Simulation summary

Nb2Mo5Co [Pmmm, no. 47]
functional: PET-OMat-S (machine-learned potential)
formation energy: 0.00 eV/atom

Zn3TlFeO6 [R3m]
functional: DFT (r2SCAN)
remark: doubtful
formation energy: -1.43 eV/atom

La2CoAg [P21/m], +1.5% uniaxial strain along [010], other dimensions held
functional: PET-OMat-S (machine-learned potential)
remark: doubtful: it relaxed to a cell whose proportions differ from the given one's by over 8%
energy relative to the unstrained cell: 0.909 meV/atom
uniaxial stress, positive in tension: 0.735 GPa

HoSCl [Pmmn, no. 59]
functional: CHGNet 0.3.0+D3(BJ) (machine-learned potential)
volume: 25.8 Å³/atom

CaSnO3 [R-3], +1.5% shear strain between [0001] and [1-100]
functional: hybrid DFT (HSE06)
remark: doubtful
hole mass (harmonic mean over directions): 2.117 m_e

Fe3Al2Sn [P-3m1]
functional: PET-OMat-S (machine-learned potential)
elastic constant C44: 73.54 GPa
Poisson's ratio (Hill average): 0.281
longitudinal speed of sound in a polycrystal: 5.997 km/s
transverse speed of sound in a polycrystal: 3.312 km/s
elastic Debye temperature: 467.7 K

MnBi2Ta2O9 [Cmc21]
functional: PBE+U
largest spin moment on one atom: 4.630 μB

Mn2CoAl3 [P4/mmm, no. 123], (001) biaxial strain, ε = -1.5%
functional: DFT (PBEsol)
lattice constant a: 2.726 Å
lattice constant c: 9.787 Å
density: 5.704 g/cm³
mean distance to the nearest neighbour: 2.500 Å
shortest distance from Mn to its first shell of neighbours: 2.568 Å
longest distance from Mn to its first shell of neighbours: 2.726 Å